Simulation summary

compound  space group  case  method  calculated band gap [eV]
Cs$_2$SiF$_6$  Fm-3m  on the lattice of Rb2SiF6  DFT (PBE)  7.63